First-principles data

Compound  Space group  Theory  Remark  Volume [Å³/atom]
Tl2ZnCl4  P21  DFT (LDA)  doubtful: it relaxed to a cell whose proportions differ from the given one's by over 8%  25.7